Calculated properties

compound	symmetry	system	method	remark	volume per atom [Å³/atom]
Fe2RuAl3	P4/mmm	-	DFT-PBEsol	doubtful: it relaxed to a cell whose proportions differ from the given one's by over 8%	12
In₄NPBi₂	P3m1	under 4 GPa pressure	DFT-PBEsol	-	23
ordered AlP₀.₅As₀.₅	R3m	-1.6% biaxial strain parallel to (101̄0)	DFT-PBEsol	-	21
Rb₂SeI₆	Fm3̄m	-	DFT (r2SCAN)	-	42
Sn₃Au₁₂Sb	Fmm2	-	DFT (r2SCAN)	-	19
ordered Sr₀.₅Ca₀.₅P₂	C2	under 2 GPa pressure	DFT (r2SCAN)	-	21
Ga₂In₃BP₆	P3m1	-	DFT-PBEsol	-	21
Zn₃N₂	R3̄c	-	N12	-	11